DFT results

With ωB97M-V//ωB97X-D3(BJ), we obtain for the gas-phase dissociative electron attachment e⁻ + SeMe(tBu) → SeMe + tBu⁻ (remark: not checked against measurements) a thermochemical onset at 0 K of 2.57 eV.
With DFT-LDA, we obtain for wurtzite AlN with Y on 8.33% of the cation sites ((0001) film at +3% biaxial strain, one quasi-random Al44Y4N48 cell, uniform polarization reversal through the layered hexagonal structure) (remark: the same calculation in r2SCAN+rVV10 missed its lab check; real films switch at far lower fields) an intrinsic coercive field from the maximum slope of the switching path, forward of 19.7 MV/cm and a homogeneous-switching coercive field from the path's steepest slope, backward of 19.6 MV/cm.
With TASK, we obtain for an O vacancy with 2 N in place of 2 O beside it near the interface of monoclinic HfO2(001) on amorphous SiO2 (0.2 Å inside the m-HfO₂ layer, measured from interface 1) (remark: one site in one model; shallow levels aren't counted; involves a charge at which two N have bonded as N2 or its anion; the defect moves or rebonds away from this site; includes a wider rearrangement of the stack; its depth differs with its charge) a lowest-formation-energy charge state at the VBM of monoclinic HfO₂ of 6 e and a stable charge state at E_F = E_CBM of monoclinic HfO₂ of -2 e.
Calculations on the band of the antisymmetric Ru-C stretch of CH bonded to two C and Ru (2 modes per cell) at the reacting site after the step O-H* + RuCp2 → O-Ru(C5H5)* + CpH on hydroxylated α-Al₂O₃(0001) (15.3 bridging OH/nm²) (1.4 nm² supercell) with rev-vdW-DF2 (remark: the product may have lower forms) yield a mean length of the bonds involved in the stretch of 2.113 Å.
With rev-vdW-DF2, we obtain for the reaction CHCO* → CH* + CO* on Rh(100) (remark: not checked against measurements) an energy of reaction with all species adsorbed separately of -1.21 eV.
With HSE06 hybrid DFT, we obtain for C-site Ba in 4H-silicon carbide (hexagonal C position in the 4H lattice, charge q = +2, 2 unpaired e⁻) (remark: from a small supercell, whose images affect the defect strongly) a shortest Ba–Si distance around Ba (×4) of 2.72 Å and a radial force constant k_r between Ba and each of its 4 nearest Si neighbours of 7.7 eV/Å².
Calculations on an ordered monolayer of the carboxylic acid C11H5F17O2 (R-COOH → RCOO* + H*, R = 1H,1H,2H,2H-perfluorodecyl, H* on a surface anion) on rutile TiO₂, clean (110) surface (2.09 molecules/nm², 2 per cell) with rev-vdW-DF2 (remark: not checked against measurements; sensitive to the slab's thickness) yield an average reaction energy per adsorbate (uncoated surface and gas as reference, negative = favourable) of -2.44 eV and a monolayer formation energy per unit area from the uncoated surface and the gas (negative if favourable) of -5.1 eV/nm².
With HSE06 on r2SCAN geometries, we obtain for an O atom (bonded to 3 In and 1 Zn; 2.53 Å from the defect) at interstitial H (charge -1; as a hydroxyl; nearest metals In at 2.2 Å, In at 2.5 Å, Zn at 2.5 Å, In at 2.9 Å and Zn at 3.2 Å) in amorphous In-Zn oxide (In:Zn = 2:1) (remark: such values missed their lab check; a learned potential made the glass; it may ionize in a larger cell; metals trap two of the electrons, and in HSE06 such forms are almost never as stable as charge +1) a NQCC C_Q for ¹⁷O of -3.05 MHz.
With r2SCAN on r2SCAN+rVV10 geometries, we obtain for a C atom (in C7H9; bonded to 3 H and C) of the adsorbed product of the step Ru(EtCp)2 → Ru(EtCp)* + EtCp* on clean Ir(111) (adsorption density 0.98 nm⁻²) (remark: the product may have lower forms) a Bader atomic charge q(C) in the electronic ground state of -0.02 e, a net Bader charge of the core-ionized carbon atom, core-hole charge included of -1.12 e and a Bader electrons gained by the adsorbate upon core-hole creation (overestimates the charge transfer) of 0.66.
Calculations on a t-Hf₀.₅Zr₀.₅O₂ (001) slab in vacuum (P42/nmc, 6 cation layers) (indices based on a 3.6 × 3.6 × 5.2 Å unit cell, layered Hf/Zr ordering, 2 adsorbed H₂O per face, 26 Å² surface cell) with one-shot HSE06 on r2SCAN+rVV10 orbitals and geometries (remark: the same calculation in r2SCAN+rVV10 missed its lab check; the bare film is only metastable; it may have no barrier to the lower form; only metastable) yield an adsorption energy per H₂O relative to the bare film (negative if favorable) of -1.088 eV.
Calculations on Hf-site Ag in hafnium oxide (space group P4₂/nmc) with r2SCAN with HSE06 band edges (remark: such peaks were too low in GaN) yield a peak emission energy E_em for electron capture at charge -2 (if radiative) of 2.62 eV.
With HSE06//r2SCAN+rVV10, we obtain for initially bare diamond(100), with symmetric dimers (2×1), after adsorbing 7.9 HF per nm² (surface unit cell of 1.01 nm²) (remark: r2SCAN+rVV10 missed its lab check on level shifts; r2SCAN+rVV10's magnetism here may be an artefact) an E_HOMO of the slab's top half (vs. vacuum level) of -7.29 eV.
Calculations on the reaction Ga(C2H5)2* → GaC2H5* + H* + C2H4(g) (β-hydride elimination; the group's β H atom goes to a surface Ge atom that is three or more bonds from its site) at the two atoms of one dimer (Ge-Ga(C2H5)2 and Ge-H) on otherwise clean germanium (001)-(2×1) surface (surface cell area 2.56 nm²) with RPBE//r2SCAN+rVV10 (remark: not checked against measurements; the surface rearranged as it relaxed) yield a net reaction energy to the desorbed, separated products of 0.43 eV, an energy change of reaction up to the adsorbed products of 0.43 eV and a desorption energy of the volatile product of 0.00 eV.
With HSE06 hybrid DFT, we obtain for Sn-site Os in cassiterite (tin dioxide) (N↑ − N↓ equivalent to 3 μB at q = +1 and 2 μB at q = 0) (remark: such values missed their lab check) a photoluminescence linewidth at 0 K for recombination of a valence-band hole with the defect in charge state 0 of 0.46 eV.
With r2SCAN meta-GGA, we obtain for a complex of O-site F and an interstitial H atom in α-quartz germanium dioxide (net charge 0 e) (remark: such values missed their lab check) a defect-induced change in the 1s binding energy of one oxygen atom 3.2 Å from the center of the defect (initial-state model, relative to the perfect crystal) of 0.09 eV, a defect-induced change in the 1s binding energy of one oxygen atom 3.3 Å from the center of the defect (initial-state model, relative to the perfect crystal) of -0.10 eV, an initial-state O 1s core-level binding-energy shift relative to the perfect crystal (single atom 3.4 Å from the defect center, lower value of the 2 inequivalent sites at that distance) of -0.25 eV, an initial-state O 1s core-level binding energy shift relative to the pristine crystal for an atom 3.4 Å from the defect center (higher value of 2 inequivalent site types at that distance) of 0.01 eV, a defect-induced change in the 2p binding energy of one germanium atom 3.4 Å from the center of the defect (initial-state model, relative to the perfect crystal) of 0.11 eV and a defect-induced change in the 1s binding energy of one oxygen atom 3.6 Å from the center of the defect (initial-state model, relative to the perfect crystal) of -0.10 eV.
Calculations on an O vacancy with one H 2.6 Å away (charge 0; as H on metal; the missing O was bonded to 4 In; the metals nearest to the vacant site are In at 2.1 Å, In at 2.2 Å, In at 2.6 Å, In at 2.7 Å and Ga at 3.6 Å) in amorphous InGaZnO4 of low density (5.53 g/cm³) with LAK on r2SCAN geometries (remark: not checked against measurements; a learned potential made the glass; this form is never the stable one in HSE06) yield an overall ESR hyperfine broadening from In, Ga and H nuclei (standard deviation σ) of 281.5 mT, an overall ESR hyperfine broadening from In, Ga and H nuclei (standard deviation σ, single dominant nucleus excluded) of 66.0 mT and a spin participation number divided by the number of atoms in the cell (N ≈ 170) of 0.043.
Calculations on a complex of Zr-site La and a missing O atom in monoclinic zirconia (space group P2₁/c) (charge +1, on the O site with 3 Zr at 2.05 to 2.16 Å, atom: Zr with 6 O at 2.04 to 2.16 Å, 2.3 Å from the defect) with r2SCAN meta-GGA yield a ground-state q_Bader(Zr) of 2.61 e and a Bader charge difference Δq of Zr (defective minus pristine crystal) of -0.05 e.
Calculations on one impact of a neutral 25 eV Cl atom on clean Ru(0001) (θ = 0° from the surface normal, impact parameter b = 0.77 Å (Ru, top layer) and 1.30 Å (Ru, depth 2.0 Å), T_slab = 0 K, depth = 0 at the topmost host atom, negative above) with r2SCAN molecular dynamics (remark: one trajectory, not a mean) yield a substrate kinetic energy E_k at 32.3 fs of 9.87 eV, a substrate kinetic energy E_k at 40.8 fs of 8.03 eV, a substrate kinetic energy E_k at 48.3 fs of 7.72 eV, a substrate kinetic energy E_k at 55.7 fs of 8.08 eV, a substrate kinetic energy E_k at 63.2 fs of 6.88 eV and a substrate kinetic energy E_k at 70.9 fs of 5.57 eV.
With harmonic transition-state theory on RPBE//rev-vdW-DF2, we obtain for Al(CH₃)F* dissociation to Al(CH₃)* + F* on the (110) face of Al-terminated D0₂₃ (ZrAl3-type) ZrAl₃ a log₁₀ of the forward rate constant k_f (s⁻¹) at 200 °C of 9.1, a log₁₀ of the forward rate constant k_f (s⁻¹) at 300 °C of 9.8, a log₁₀ of the forward rate constant k_f (s⁻¹) at 400 °C of 10.3 and a log₁₀(k_−1/s⁻¹), reverse step, per site with θ = 1 for each reacting adsorbate, T = 300 °C of 10.9.
With optB86b-vdW on r2SCAN geometries, we obtain for Be migration by the vacancy mechanism in Al3Sc (space group Pm-3m) (on Al's site, paired with a vacancy of Al, rich limits set by the pure elements or spontaneous vacancies, ignoring other compounds) (remark: the same calculation in r2SCAN missed its lab check; diffusion in real samples may be far faster) an activation energy of diffusion with equilibrium vacancies, Al-rich of 2.51 eV and an activation energy of diffusion with equilibrium vacancies, Sc-rich of 1.87 eV.
With LAK on r2SCAN geometries, we obtain for an In atom (bonded to 5 O and 1 H; to 6 O without the defect; 2.25 Å from the defect) at an O vacancy holding one H (charge +1; as H on metal; the missing O was bonded to 1 In and 2 Ga; nearest metals Ga at 1.8 Å, In at 2.2 Å, Ga at 2.5 Å, Ga at 3.4 Å and Ga at 3.8 Å) in a-In–Ga–Zn–O with cation ratio In:Ga:Zn = 2:3:1 (remark: such values missed their lab check, which had only other elements; a learned potential made the glass) an indium-115 quadrupolar coupling C_Q of 142 MHz.
Calculations on an O atom (neighbours Zn at 1.97 Å (which has 4 O), Zn at 1.99 Å (4 O), Ga at 2.06 Å (5 O), Zn at 2.11 Å (5 O); 2.62 Å from the defect) at an O vacancy (charge +2; the missing O was bonded to 4 Zn; nearest metals Zn at 2.2 Å, Zn at 2.6 Å, Zn at 3.0 Å, Ga at 3.1 Å and Zn at 3.2 Å) in amorphous Ga-Zn mixed oxide with a molar Ga-to-Zn ratio of 1:2 (spectrum broadened by 1 eV, photon energies calibrated using the experimental ZnO peak) with r2SCAN with a full core hole (remark: not checked against measurements; a learned potential made the glass) yield a cross section at the 1st of 3 maxima in the O K-edge NEXAFS spectrum of 1.20 Mb, a peak absorption cross section at the oxygen K edge (2nd peak out of 3) of 0.67 Mb and an oxygen K-edge X-ray absorption cross section at peak 3 of 3 of 0.47 Mb.
Calculations on an ordered monolayer of the thiol C12H10S (R-SH → RS* + H*, R = biphenyl-4-yl, H* on a surface anion) on clean wz-ZnO(101̄0) surface (3.98 molecules/nm², 2 per cell) with rev-vdW-DF2 yield an average number of bonds formed with the substrate of 1.5 per molecule and a mean bond length between adsorbate S and surface Zn of 2.34 Å.
With DFT (PBEsol), we obtain for the band of the rock of CH3 bonded to Si (mixed with the antisymmetric Si-C stretch of CH3 bonded to Si; the 2nd highest in wavenumber of 3 such; 2 modes per cell) at the reacting site before the step O-SiMe3* + WF6 → O-WF5* + SiMe3F (earlier: SiMe3(NMe2) binds at O-H and loses NMe2 as HNMe2) on α-cristobalite SiO₂(101) surface with 4.9 single silanol groups per nm² (1.6 nm² supercell) (remark: such values missed their lab check in r2SCAN+rVV10) an ω_harm (intensity-weighted mean) of 740 cm⁻¹.
With r2SCAN meta-GGA, we obtain for a complex of Si-site Mg and a Si-on-N antisite defect in β-silicon nitride (charge -1, on the N site with 3 Si at 1.73 Å, atom: N with 2 Si at 1.63 to 1.64 Å and 1 Mg at 1.94 Å, 1.9 Å from the defect) a ground-state q_Bader(N) of -2.28 e and a Bader charge difference Δq of N (defective minus pristine crystal) of 0.03 e.
With PBEsol on HSE06 geometries, we obtain for a complex of Ga-site Be and Ga-site Zn in gallium nitride (charge -1, spin 1/2, about C1 symmetry, nucleus: Ga with 4 N at 1.95 to 1.97 Å, 4.59 Å from the atom with the most spin) (remark: the sign means little, as η is near 1) a nuclear quadrupole coupling constant (NQCC) of gallium-69 of 6.23 MHz.
Calculations on the etch step (*Si)2(*SiF)SiF → the surface without it + SiF2(g) (SiF2 leaving, with its neighbour's F; doped with As; As in place of a subsurface Si, two bonds from the site) on dimerized Si(100)-(2×1) with one terminal Si-F bond per dimer atom (1.18 nm² supercell) with HSE06-D3(BJ)//r2SCAN+rVV10 (remark: r2SCAN+rVV10 missed its lab check on desorption; for the first to leave a perfect terrace; for very heavy doping, and the dopant's effect is uncertain by about 0.1 eV; its electronic state is in doubt) yield an E_des of the gaseous product of 0.36 eV.
Calculations on CuAl₂ (θ phase) (211) twin boundary with Ge on Al sites (site of lowest segregation energy, one solute atom per 0.74 nm²) with r2SCAN meta-GGA yield a distance between the germanium solute and its closest copper neighbor of 2.46 Å, a distance between the germanium solute and its closest aluminum neighbor of 2.66 Å, a Q_Bader(Ge solute) of -1.08 e and a site volume of the Ge solute from Voronoi tessellation of 15.4 Å^3.
Calculations on Al on In's site next to Mo on In's site in bixbyite In2O3 (space group Ia-3) (charge +1, spin 1, on the In site with 6 O at a mean 2.18 Å and the In site with 6 O at a mean 2.19 Å, about C1 symmetry, nucleus: In with 6 O at 2.13 to 2.26 Å, 3.39 Å from the atom with the most spin) with HSE06 hybrid DFT (remark: rough, as it's sensitive to the k-mesh; the isotropic part lacks core polarization) yield a Fermi contact hyperfine parameter a of ¹¹⁵In of 108 MHz and an axial hyperfine parameter b for indium-115 (with A∥ = a + 2b) of 2.21 MHz.
With r2SCAN meta-GGA, we obtain for an ordered alloy with Ir substituting for 1 of 16 Mo atoms in molybdenum (space group Im3̄m) (neutral Mo₁₅Ir supercell, space group Pm-3m, uniaxial tension along [100], transverse stresses relaxed) a lateral strain ε_lat parallel to [010] at 1% axial extension of -0.3 %, a lateral strain ε_lat parallel to [010] at 2.5% axial extension of -0.7 %, a lateral strain ε_lat parallel to [010] at 5% axial extension of -1.3 %, a lateral strain ε_lat parallel to [010] at 7.5% axial extension of -2.0 %, a lateral strain ε_lat parallel to [010] at 10% axial extension of -2.8 % and a lateral strain ε_lat parallel to [010] at 11.2% axial extension of -3.2 %.
Calculations on a ferroelectric Pca2_1 Hf₀.₅Zr₀.₅O₂(001) film sandwiched between W(110) electrodes under short-circuit conditions (8 cation planes thick, ordered alloy, bcc W strained to fit the film, abrupt single-domain model, polarization counted from cubic fluorite, with 1/6 O added for each outermost cation at its top interface, at the bottom electrode) with PBEsol on r2SCAN+rVV10 geometries (remark: the same calculation in r2SCAN+rVV10 missed its lab check; includes any change in the interface's bonding) yield an electron barrier with polarization pointing away from the electrode minus that with it pointing toward the electrode of -0.42 eV.
With r2SCAN molecular dynamics, we obtain for the recoil ejection of Al from the surface of clean Al(111) + 7.3 O/nm² (kick along the outward normal to Al, 8 Al-Al and 2 Al-O bonds to the surface, 0.70 Å below the highest atom, 0.83 nm² cell at 0 K, one trajectory at 7.078 eV recoil) a potential energy change ΔV at 64.46 fs along the trajectory of 4.68 eV, a potential energy change ΔV at 81.3 fs along the trajectory of 5.35 eV, a potential energy change ΔV at 102.3 fs along the trajectory of 5.44 eV and a potential energy change ΔV at 126.3 fs along the trajectory of 5.71 eV.